First-principles data

Q: What does DFT-r2SCAN give for ScMnCu4Ga2 (P4/mmm)?
A: The Ga 4s PDOS per atom integrated over occupied states is 1.3, the barycentre of the filled part of the Ga 4s band referenced to the Fermi energy is -7.16 eV, the Ga 4p PDOS per atom integrated over occupied states is 3.0 and the barycentre of the filled part of the Ga 4p band referenced to the Fermi energy is -3.35 eV.

Q: What does DFT-r2SCAN give for CuAg4Ga4 (I4/mmm)?
A: The mean Bader atomic volume of copper is 13.4 Å³, the mean Bader atomic volume of silver is 17.3 Å³ and the mean Bader atomic volume of gallium is 15.9 Å³.

Q: What does DFT-r2SCAN give for AgInMoO5 (C2/c)?
A: The band gap E_g neglecting spin-orbit coupling (r2SCAN) is 1.97 eV.

Q: What does DFT-r2SCAN give for LaZn2Ga (Amm2)?
A: The La 5d PDOS per atom integrated over occupied states is 2.7, the barycentre of the filled part of the La 5d band referenced to the Fermi energy is -2.32 eV, the La 4f PDOS per atom integrated over occupied states is 0.2, the barycentre of the filled part of the La 4f band referenced to the Fermi energy is -1.50 eV, the Zn 3d PDOS per atom integrated over occupied states is 9.9 and the barycentre of the filled part of the Zn 3d band referenced to the Fermi energy is -7.46 eV.

Task: estimate the DFT-r2SCAN result for Co8Pd (I4/mmm).
Answer: mean Bader atomic volume of cobalt 10.9 Å³ and mean Bader atomic volume of palladium 15.0 Å³

Task: estimate the r2SCAN+rVV10 result for Rb2Pb2Se2S (C2/m).
Answer: E_hull 73 meV/atom, cohesive energy E_c 3.22 eV atom⁻¹, volumetric mass density 5.16 g/cm³ and ΔE_f with SOC -0.835 eV atom⁻¹

Task: estimate the r2SCAN+rVV10 result for Sr2ZnO2IBr (I4mm).
Answer: calculated minimum vertical gap between the valence and conduction bands 3.64 eV and calculated band gap with SOC 2.12 eV

Task: estimate the DFT-r2SCAN result for BaPtAsO6 (P312).
Answer: λ at the reflectance dip 520 nm and R_min at the reflectivity dip 11 %

Task: estimate the DFT-r2SCAN result for Ba3ScB9O18 (P63/m).
Answer: electron effective mass m* 24.00 m0

Task: estimate the r2SCAN+rVV10 result for C3H8Cl4N2O2W (P2_1/c).
Answer: d_NN(N–H) 1.01 Å, d_NN(H–C) 1.09 Å, d_NN(C–O) 1.28 Å, d_NN(W–O) 1.69 Å and d_NN(W–Cl) 2.32 Å

Task: estimate the DFT-r2SCAN result for Sc3Zn4Si2 (P-62m).
Answer: average volume per atom 16.4 Å³/atom

Task: estimate the DFT-HSE06 result for CsRbHfSe3 (C2/c).
Answer: calculated minimum vertical gap between the valence and conduction bands 2.80 eV, calculated band gap with SOC 2.58 eV and calculated SOC-corrected minimum direct gap 2.79 eV